Simulation summary

Within HSE, neutral S on the Mo site in a sheet of MoWS<sub>4</sub> (36-atom host supercell) is found to have an EA of 4.92 eV.